monoclinic GaCo2LiO4 (space group C2/m, #12), under 16 GPa pressure
functional: DFT (PBE)
volume: 8.4 Å3/atom

tetragonal Ti4LaPb2NaO12 (space group P-42m, #111)
functional: SevenNet-0 (machine-learned potential)
volume: 12.2 Å3/atom